Calculated properties

Crystal & Symmetry & Functional & Result \\
\hline
YOs3O9 & #11 & r²SCAN & electron density-of-states effective mass 2.1 m₀; effective conduction band density of states (300 K) 7.8e+19 per cm³; energy of the next same-spin conduction band above the lowest conduction band 0.00 eV; m_h 3.5 m₀; hole DOS effective mass 8.2 m₀; N_v at 300 K 5.9e+20 per cm³ \\
SrPt4P6 & #15 & r²SCAN & electron density-of-states effective mass 0.55 m₀; effective conduction band density of states (300 K) 1e+19 per cm³; energy distance from the lowest conduction band to the next 0.95 eV; m_h 0.50 m₀; hole DOS effective mass 1.8 m₀; N_v at 300 K 5.9e+19 per cm³ \\
FrCuThS3 & #63 & r2SCAN+rVV10 & electron density-of-states effective mass 1.1 m₀; effective conduction band density of states (300 K) 3e+19 per cm³; energy distance from the lowest conduction band to the next 0.17 eV; m_h 2.1 m₀; hole DOS effective mass 4.0 m₀; N_v at 300 K 2e+20 per cm³ \\
Li2ZnSiTe4 & #82 & r2SCAN+rVV10 & electron density-of-states effective mass 0.77 m₀; effective conduction band density of states (300 K) 1.7e+19 per cm³; energy distance from the lowest conduction band to the next 0.83 eV; m_h 0.61 m₀; hole DOS effective mass 0.60 m₀; N_v at 300 K 1.2e+19 per cm³ \\
CsAg2Sc3Se6 & #12 & r2SCAN+rVV10 & electron density-of-states effective mass 1.6 m₀; effective conduction band density of states (300 K) 5.3e+19 per cm³; energy distance from the lowest conduction band to the next 0.35 eV; m_h 0.54 m₀; hole DOS effective mass 0.74 m₀; N_v at 300 K 1.6e+19 per cm³ \\
RbMgScO3 & #63 & r²SCAN & electron density-of-states effective mass 0.93 m₀; effective conduction band density of states (300 K) 2.3e+19 per cm³; energy distance from the lowest conduction band to the next 0.34 eV; m_h 1.8 m₀; hole DOS effective mass 3.4 m₀; N_v at 300 K 1.6e+20 per cm³ \\
Cs2NaLiTe2 & #115 & r2SCAN+rVV10 & electron density-of-states effective mass 0.69 m₀; effective conduction band density of states (300 K) 1.5e+19 per cm³; energy distance from the lowest conduction band to the next 0.05 eV; m_h 1.3 m₀; hole DOS effective mass 2.2 m₀; N_v at 300 K 8.4e+19 per cm³ \\
YSbO4 & #2 & r²SCAN & electron density-of-states effective mass 0.54 m₀; effective conduction band density of states (300 K) 1e+19 per cm³; energy distance from the lowest conduction band to the next 1.55 eV; m_h 12 m₀; hole DOS effective mass 13 m₀; N_v at 300 K 1.1e+21 per cm³ \\
Tl2VHCl6 & #14 & r2SCAN+U+rVV10 & electron density-of-states effective mass 7.0 m₀; effective conduction band density of states (300 K) 4.6e+20 per cm³; energy of the next same-spin conduction band above the lowest conduction band 0.00 eV; spin splitting between the conduction band edges 1.21 eV; m_h 3.7 m₀; hole DOS effective mass 3.4 m₀ \\
Na6SbO5I & #216 & r²SCAN & electron density-of-states effective mass 0.43 m₀; effective conduction band density of states (300 K) 7.1e+18 per cm³; energy distance from the lowest conduction band to the next 3.26 eV; hole DOS effective mass 46 m₀; N_v at 300 K 7.8e+21 per cm³; energy separation between the two highest valence bands 0.00 eV \\
LiPdH2F8 & P-1 & r2SCAN+rVV10 & electron density-of-states effective mass 6.3 m₀; effective conduction band density of states (300 K) 4e+20 per cm³; energy of the next same-spin conduction band above the lowest conduction band 2.38 eV; spin splitting between the conduction band edges 2.23 eV; m_h 8.2 m₀; hole DOS effective mass 10 m₀ \\
ScVNi2Sn2 & #31 & r²SCAN & electron density-of-states effective mass 2.3 m₀; effective conduction band density of states (300 K) 8.7e+19 per cm³; energy distance from the lowest conduction band to the next 0.00 eV; m_h 1.6 m₀; hole DOS effective mass 2.4 m₀; N_v at 300 K 9.1e+19 per cm³ \\